rigid-ion Morse (force field) predicts that Ba2ZrTiO6 (space group Pmm2) (-0.8% uniaxial strain along [100]) (remark: doubtful) has an atomic volume of 14 A^3/atom.
r2SCAN meta-GGA gives FeCoSi4 (space group Fd-3m) an atomic volume of 13 A^3/atom.